First-principles data

Within DFT-r2SCAN, an oxygen–indium divacancy (VO–VIn) in bixbyite In2O3 (6-fold O-coordinated In site, mean distance 2.19 Å, total magnetic moment 1 μB for q = 0 and 0 μB for q = -1) (remark: one charge is never the lowest (negative U); this method missed its lab check) is found to have a transition level ε(0/−1) measured from the VBM of 0.75 eV and a transition level ε(0/−1) measured down from the CBM of 0.92 eV.

Within LDA on r2SCAN+rVV10 geometries, a free-standing Hf0.5Zr0.5O2 slab (parent phase: polar orthorhombic Pca21, orientation: (101), cation layers: 8) (P ∥ c, alternating Hf/Zr planes, 1 HF(ads)/37 Å² on each face) (remark: not checked against measurements; includes the effect of the field from its faces' net charge; the bare film is only metastable; it may have no barrier to the lower form; only metastable) is found to have a mean HF uptake energy per molecule, relative to the adsorbate-free film (negative if downhill) of -2.983 eV.

Within r2SCAN molecular dynamics, the recoil ejection of AlO from the surface of initially clean Al(111) with 21.8 O atoms added per nm² (AlO with its shared ligands kicked outward normal to the surface, its Al bonded to 4 surface Al and 3 surface O atoms, its O atoms making 2 bonds to surface Al, Al 0.66 Å under the uppermost atom, 0.83 nm², 0 K, one run at 15.28 eV recoil) is found to have a force on AlO at 66.61 fs (positive back toward the surface) of 1.48 eV/Å, a force on AlO at 83.74 fs (positive back toward the surface) of 0.70 eV/Å and a force on AlO at 102.73 fs (positive back toward the surface) of 0.37 eV/Å.

A freestanding nanowire (growth direction [2-1-10], diameter 0.83 nm) of hexagonal TaSi2 [P6222, No. 180] (18 atoms per unit cell, composition Ta6Si12, T = 300 K, transport along the wire axis) was studied in PBEsol + non-self-consistent spin-orbit coupling on rescaled r2SCAN geometries (remark: not checked against measurements; partly reconstructed from the ideal cut; very sensitive to the Fermi level), where its conductance in the ballistic limit equals 2.78 G₀, its conductance per unit cross-section in the ballistic limit equals 0.398 ×10¹⁵ S/m², its ballistic conductance per unit area normalised by its bulk value equals 1.07 and its conductivity normalised by its bulk value at the same constant τ equals 1.09.

Within DFT-HSE06, a Gd-on-B substitution (GdB) in zinc-blende BP [F-43m, No. 216] is found to have a most positive stable charge of 1 e and a lowest stable charge state of 0.00 e.

the reaction Ir(EtCp)(chd)* + O* → Ir(cyclo[C(CHCH3)CHCHCHCH])(chd)* + OH* on Ir(111) precovered with 5.0 O per nm² (1.61 nm² cell, chd: 1,3-cyclohexadiene) was studied in harmonic transition-state theory on optB88-vdW//rev-vdW-DF2 (remark: the same calculation in rev-vdW-DF2 missed its lab check on clean surfaces' barriers; an adsorbed state may be short-lived; may be too fast, as any rise to the separated fragments isn't counted), where its 200 °C forward rate constant per site at unit coverages, log10(k/s⁻¹) equals 1.8, its 300 °C forward rate constant per site at unit coverages, log10(k/s⁻¹) equals 3.8 and its 400 °C forward rate constant per site at unit coverages, log10(k/s⁻¹) equals 5.2.

Within r2SCAN+rVV10, a shorted FeCAP made of (001)-oriented Pca21 Hf0.5Zr0.5O2 and (111)-oriented, titanium-terminated TiN electrodes (8 cation planes thick, ordered alloy, rock-salt TiN strained to fit the film, abrupt single-domain model, polarization counted from cubic fluorite, with Y in place of all the outermost cations and 1/2 O removed for each outermost cation at its top interface, polarized away from the top interface, at the interface that the polarization points toward) (remark: not checked against measurements; the film became distorted at an interface; the film reconstructed here) is found to have an interface distance d from the film's terminal cations to the electrode's first atomic layer of 2.65 Å, an electrode rumpling (first atomic layer) of 0.17 Å, a Bader charge summed over the near half of the electrode, per interface area of 5.91 e/nm², a Bader atomic charge averaged over the film's outermost O atoms of -1.42 e and a greatest out-of-plane protrusion of the film's O atoms past its interfacial cation layer of 1.56 Å.

An In atom (neighbours O at 2.14, 2.25, 2.25, 2.41 and 2.57 Å; H at 1.75 Å; nearest metal Zn at 3.06 Å; 1.75 Å from the defect) at an O vacancy holding one H (charge -1; as H on metal; the missing O was bonded to 4 In; nearest metals In at 2.0 Å, In at 2.5 Å, In at 2.5 Å, Ga at 2.7 Å and In at 3.2 Å) in amorphous oxide with a metal composition of In:Ga:Zn = 10:1:1 was studied in LAK ΔSCF on r2SCAN geometries (remark: not checked against measurements; a learned potential made the glass; it may ionize in a larger cell; metals trap two of the electrons, and in HSE06 such forms are almost never as stable as charge +1; includes a lasting rearrangement of the glass; without the cell's charged background, about 0.2 eV higher per unit of positive charge), where its ΔE_B(In 3d) with respect to the pristine-film In average equals 0.13 eV.

Ga on Si's site in 3C-SiC [F-43m] (3C polytype, charge 0, spin 1/2, about C3v symmetry, nucleus: Si with 4 C at 1.86 to 1.90 Å, 1.86 Å from the atom with the most spin, mean of 3 alike) was studied in r2SCAN on HSE06 geometries (remark: the isotropic part lacks core polarization), where its Si-29 contact hyperfine constant equals 16.7 MHz and its b(²⁹Si) (A∥ = a + 2b) equals -0.67 MHz.

the aqueous oxidation of the Si-Sb bond of SiH2(OH)-SbH2 (a cluster model of antimony-doped silicon) by H2O2 with F⁻ (1 mol dm⁻³ preassociated etchant, 3 further water molecules treated explicitly, oxidation in more than one elementary step) was studied in ωB97M-V/SMD//B3LYP-D4 (remark: this method missed its lab check), where its electronic energy ΔE of transition state 1 (hydrogen transfer and Si–O bond formation) referenced to the free reactants equals 6.1 kJ mol⁻¹, its electronic energy of the first intermediate (adduct) relative to the separated reactants equals -5.2 kJ mol⁻¹, its relative electronic energy of the second intermediate (bond cleaved, new group at the center, separated reactants set to zero) equals -19.7 kJ mol⁻¹, its electronic energy of the third transition state relative to the separated reactants (Sb-O forms, O-O breaks and 3 H transfers) equals 29.0 kJ/mol and its electronic energy of the post-reactive complex measured from the reactants at infinite separation equals -465.3 kJ mol⁻¹.

aqueous-phase scission of the zirconium–oxygen bond in Zr(OH)3-OZr(OH)3 (a molecular model for ZrO2) by the HF2⁻ ion (no added explicit waters, c(etchant) = 1 mol dm⁻³, path starting with coordination of the new group to the metal) was studied in LC-ωPBE-D3(BJ)/SMD//B3LYP-D4 (remark: this method missed its lab check; the change with temperature is unreliable; the metal has fewer neighbors than in many solids, so may react far more easily than its film; the metal may hold too few waters; with so few waters the barrier may be far off; ωB97M-V's barriers on metals are below measured ones; forms with a further bridge, which can be much lower, were left out), where its log10 of the reaction rate per bond in 1/s from the Eyring equation at 80 °C with 1 M etchant equals 2.9.

a shorted capacitor of tetragonal (P4mm) PbZr0.5Ti0.5O3 (001) between TiN(001) electrodes (17 cation planes thick, ending in (Zr,Ti)O2, ordered alloy, rock-salt TiN strained to fit the film, abrupt single-domain model) was studied in spin-polarized r2SCAN+rVV10 on geometries relaxed without spin (remark: the same calculation in HSE06 missed its lab check; the electrode is strained by up to 5.5%; carriers spilled into the film in r2SCAN+rVV10, so barriers and fields reflect a pinned band edge, not the interface), where its electron barrier height for polarization directed away from the interface equals 0.22 eV, its E_C − E_F at the interface that the polarisation points towards equals -0.27 eV, its Schottky barrier for holes Φ_Bp (P away from the contact) equals 2.58 eV and its hole injection barrier at the electrode to which the polarization points equals 3.08 eV.

Within DD-r2SCAN, a Na–Hf defect pair (Na(i)–Hf(Si)) in alpha-quartz SiO2 [P3221, No. 154] (total magnetic moment 0 μB for q = +1 and 1 μB for q = 0) (remark: one charge is never the lowest (negative U); such values missed their lab check) is found to have a Franck–Condon relaxation energy in charge state +1 after a vertical transition from charge state 0 of 1.72 eV, a Huang-Rhys parameter for charge state +1, from the relaxed geometry of charge state 0 of 65, an effective harmonic phonon energy of the q = +1 potential energy curve in the +1/0 configuration coordinate diagram of 22 meV, an effective harmonic phonon energy of the q = 0 potential energy curve in the +1/0 configuration coordinate diagram of 26 meV and a luminescence band width at 0 K for capture of a hole by the defect with charge 0 of 0.62 eV.

W on Al's site in alpha-Al2O3 [R-3c] (net spin 2 μB at charge +1 and 3 μB at charge 0) was studied in DFT-HSE06 (remark: a lower state was found; such values missed their lab check), where its 0 K emission peak width (FWHM) for capture of a CBM electron by the +1 charge state equals 0.76 eV and its luminescence band width at 0 K for capture of a hole by the defect with charge 0 equals 0.74 eV.

H on O's site in a stack of amorphous Al2O3 between Ru(0001) electrodes (8.1 Å from the electrode's outer plane at interface 1, in the amorphous Al2O3, at a site bonded to 3 Al, 10.5×10¹³ per cm²) was studied in DFT-HSE06 (remark: one site in one model; includes another atom's leaving its site; includes a wider rearrangement of the stack; run without spin; not checked against measurements), where its formation energy with E_F at the electrode Fermi level, relative to H2 and O2 molecules equals 2.11 eV.

Within DFT-r2SCAN, an O atom (bonded to 4 In; 2.98 Å from the defect) at interstitial H (charge -1; as a hydroxyl; nearest metals Zn at 2.5 Å, In at 2.6 Å, In at 2.6 Å, Ga at 2.6 Å and In at 2.9 Å) in amorphous In-Ga-Zn oxide (In:Ga:Zn = 3:1:1) (remark: not checked against measurements; a learned potential made the glass; metals trap two of the electrons, and in HSE06 such forms are almost never as stable as charge +1; includes a lasting rearrangement of the glass; without the cell's charged background, about 0.2 eV higher per unit of positive charge; with the core hole its sign may differ) is found to have an initial-state contribution to the O 1s binding energy shift from the average over O atoms in the defect-free film of 0.56 eV and an initial-state ΔBE(O 1s) vs. the same atom without the defect of 0.05 eV.

the vapor-phase conversion of YCl3 and Al(C2H5)3 into Y(C2H5)Cl2 and Al(C2H5)2Cl by exchange of ligands was studied in collision-limit rate theory on CCSD(T)//ωB97X-D3(BJ) (remark: not checked against measurements; no saddle was found, and the real rate may be far lower; the pair may be trapped as a complex), where its log10 of an upper limit on the rate constant (cm³ molecule⁻¹ s⁻¹) at 100 °C in the high-pressure limit equals -15.4, its log10 of an upper limit on the rate constant (cm³ molecule⁻¹ s⁻¹) at 200 °C in the high-pressure limit equals -13.9, its log10 of an upper limit on the rate constant (cm³ molecule⁻¹ s⁻¹) at 300 °C in the high-pressure limit equals -12.9 and its log10 of an upper limit on the rate constant (cm³ molecule⁻¹ s⁻¹) at 400 °C in the high-pressure limit equals -12.2.

the aqueous cleavage of the Al-As bond of Al(OH)2(H2O)-AsH2 (a cluster model of AlAs) by HF (3 further explicit waters, etchant at 1 mol/L, a path on which the metal first binds the new group) was studied in ωB97M-V/SMD//B3LYP-D4 (remark: this method missed its lab check; the metal has fewer neighbors than in many solids, so may react far more easily than its film; the metal may hold too few waters; ωB97M-V's barriers on metals are below measured ones), where its gas-phase electronic energy term in the Gibbs free energy barrier ΔG‡ at 25 °C equals 58.6 kJ mol⁻¹, its solvation contribution to the Gibbs free energy of activation (implicit solvent, 25 °C) equals 0.0 kJ mol⁻¹, its ZPE correction to the activation free energy at 25 °C equals -10.7 kJ mol⁻¹, its thermal enthalpy correction to ΔG‡ (excluding ZPE) at 25 °C equals -3.0 kJ mol⁻¹ and its entropy correction (-TΔS) to the Gibbs activation energy at 25 °C equals 7.8 kJ mol⁻¹.

Si,Ce-codoped polar orthorhombic Hf0.5Zr0.5O2 (Pca2₁) with 3.12% Si and 3.12% Ce on the cation sites (zero pressure, one Hf15Zr15SiCeO64 SQS) was studied in DFT-PBEsol (remark: not checked against measurements), where its arithmetic mean of the Voigt and Reuss bulk moduli equals 208 GPa and its modulus of rigidity (Hill average) equals 102 GPa.

the gas-phase dissociative ionization e⁻ + ScCp2Br → ScCpBr⁺ + Cp + 2 e⁻ was studied in B2GP-PLYP-D3(BJ)//ωB97X-D3(BJ) (remark: not checked against measurements), where its thermodynamic energy threshold E_thr at 0 K equals 10.40 eV.

the bond-breaking step that turns adsorbed Al(C2H5)F2 into adsorbed Al(C2H5)F plus fluorine adatom on Al/Ru-terminated RuAl(110) was studied in rev-vdW-DF2 (remark: this method puts whole depositions too far uphill), where its energy of reaction with all species adsorbed separately equals 0.58 eV.

an intact Si–O bond near the interface between SiO2 and Si(001) (0.5 Å into the Si from interface 1, total charge 0, reaction: Si-O + H2 → Si-H + H-O) was studied in HISS + transition-state theory with a kT/h prefactor (remark: one path at one site in one model; not checked against measurements), where its common logarithm of the forward rate coefficient in s⁻¹, with zero-point correction, at 125 °C equals -15.6, its common logarithm of the forward rate coefficient in s⁻¹, with zero-point correction, at 400 °C equals -3.7, its log10(k_rev/s⁻¹) with zero-point energy correction at 125 °C equals -0.6 and its log10(k_rev/s⁻¹) with zero-point energy correction at 400 °C equals 5.2.

a single O adatom on monolayer MoTe2 was studied in transition-state theory on rev-vdW-DF2 with r2SCAN+rVV10's prefactor (remark: the same calculation in r2SCAN+rVV10 missed its lab check on barriers), where its adatom hop rate per path along the easy diffusion direction at 25 °C equals 0.027 s⁻¹, its adatom hop rate per path along the easy diffusion direction at 100 °C equals 18 s⁻¹, its adatom hop rate per path along the easy diffusion direction at 250 °C equals 32000 s⁻¹ and its adatom hop rate per path along the easy diffusion direction at 400 °C equals 2e+06 s⁻¹.

Within HSE06 ΔSCF, an added F atom (bonded to 2 Hf at 2.04 to 2.11 Å with an angle of 131°; 2.4 Å into the amorphous HfO2 from the interface) at an O vacancy with added 2 F (charge 0; 0.8 Å into the amorphous HfO2 from the interface) in a stack of a-HfO2-coated a-InGaZnO4 (remark: atoms' shifts narrowly missed their lab check; one small model of the interface; includes a wider rearrangement of the stack; atoms move off their sites) is found to have a core-level F 1s binding energy (on a scale that puts the mean O 1s line of the amorphous HfO2 at 531 eV, calibrated to one measured line of each element) of 685.82 eV.

Within LAK on r2SCAN geometries, an O atom (bonded to 4 In; 2.67 Å from the defect) at an O vacancy holding one H (charge -1; as H on metal; the missing O was bonded to 3 In and 1 Zn; nearest metals In at 1.9 Å, In at 2.1 Å, In at 2.6 Å, Zn at 2.7 Å and In at 2.9 Å) in amorphous indium-zinc oxide (2:1 In:Zn) (remark: such values missed their lab check; a learned potential made the glass; it may ionize in a larger cell; metals trap two of the electrons, and in HSE06 such forms are almost never as stable as charge +1) is found to have an oxygen-17 quadrupolar coupling C_Q of -1.31 MHz.

Within RPBE ΔSCF on r2SCAN+rVV10 geometries, a surface Ti atom (bonded to 9 Ti, and to 3 C of the adsorbate; 0.2 Å above the adsorbate-free surface's top heavy atom) beside reacted acetylacetone (enol) (split into C5H7O (on Ti), O (on Ti) and H (on Ti)) on Ti(0001) (clean surface) (adsorbed at a surface density of 0.84 × 10¹⁴ per cm²) (remark: its lab check passed, but had no case like this; other products may be lower) is found to have an E_B(Ti 2p3/2) (E_F = 0, calibrated to one experimental line) of 453.75 eV and a Ti 2p3/2 relative binding energy (substrate line set to zero) of 0.01 eV.

Within DD-PBE0 on HSE06 geometries, a Mn-on-Si substitution (MnSi) in zinc-blende SiGe [F-43m, No. 216] (an ordered alloy, charge +1, spin 1, about Td symmetry, nucleus: Mn with 4 Ge at 2.51 Å, part of the defect and with the most spin) (remark: transition-metal guests' couplings missed their lab check; may be spin-contaminated; the orbital term is left out, and may be large) is found to have a ⁵⁵Mn isotropic hyperfine coupling constant of -54.4 MHz and a ⁵⁵Mn anisotropic hyperfine coupling b (A∥ = a + 2b) of 0.00 MHz.

Within rev-vdW-DF2//r2SCAN+rVV10, the reaction AlBr2* + F* → Al vacancy + AlFBr2(g) at a top Al atom (originally bonded to 5 F) on α-AlF3(11-20) (1.39 nm² cell) (remark: not checked against measurements; a state may be metastable) is found to have an energy required for desorption of the etch product of 2.91 eV.

Within PBEsol on r2SCAN geometries, Nb dissolved in cubic RuSi [Pm-3m, No. 221] (Δμ_i ≤ 0 and vacancy E_f ≥ 0 as the only bounds on the rich limits, no limits from other compounds) (remark: the same calculation in r2SCAN missed its lab check; may not be converged with the cell's size; this route is in doubt) is found to have an activation energy for Ru-vacancy-mediated diffusion at equilibrium under Ru-rich conditions, referenced to the most stable site of 5.41 eV, a Q (V_Si mechanism, equilibrium, Ru-rich, from the most stable site) of 3.76 eV, a Q (V_Ru mechanism, equilibrium, Si-rich, from the most stable site) of 4.01 eV and an activation energy for Si-vacancy-mediated diffusion at equilibrium under Si-rich conditions, referenced to the most stable site of 6.05 eV.

Within HSE06+D3(BJ), an S-vacancy–H complex near the interface of h-BN on a single MoS2 layer (within 1L MoS2, 1.5 Å away from interface no. 1) (remark: one site in one model) is found to have a spin-only total magnetic moment of the supercell, charge state -1 of 2 μB, a H–Mo bond length, the shortest bond of the H atom, in charge state -1 of 2.038 Å, an IAO charge of the H atom, charge state -1 of -0.20 e and a highest Hirshfeld atomic spin density, on Mo, q = -1 of 0.65 μB.

Within G0W0@ωB97X-D3(BJ)//ωB97X-D3(BJ), gaseous RuO3F (name: fluorotrioxoruthenium) (remark: not checked against measurements) is found to have a binding energy of the occupied level numbered 7 from the HOMO, degenerate sets counted once of 14.9 eV, a binding energy of the occupied level numbered 8 from the HOMO, degenerate sets counted once of 15.0 eV, a binding energy of the occupied level numbered 9 from the HOMO, degenerate sets counted once of 16.8 eV, a binding energy of the occupied level numbered 10 from the HOMO, degenerate sets counted once of 17.4 eV, a binding energy of the occupied level numbered 11 from the HOMO, degenerate sets counted once of 17.5 eV and a binding energy of the occupied level numbered 12 from the HOMO, degenerate sets counted once of 17.8 eV.

Within r2SCAN ΔSCF on r2SCAN+rVV10 geometries, a Cr atom (in C4CrO4; bonded to 4 C, and to 3 Rh of the surface) of reacted Cr(CO)6 (split into C4CrO4 (on Rh) and 2 × CO (on Rh)) on Rh(111) (clean surface) (adsorbed at a surface density of 1.01 × 10¹⁴ per cm²) (remark: its lab check passed, but had no case like this; its calibration, in a metal, may not carry over; other products may be lower; less sure for a transition metal in a compound) is found to have an E_B(Cr 2p3/2) (E_F = 0, calibrated to one experimental line) of 573.88 eV.